Simulation summary

At the r2SCAN level, Ti2NbAl5 [P4/mbm] shows a modulus of rigidity of 89 GPa and a Young's modulus E of 216 GPa.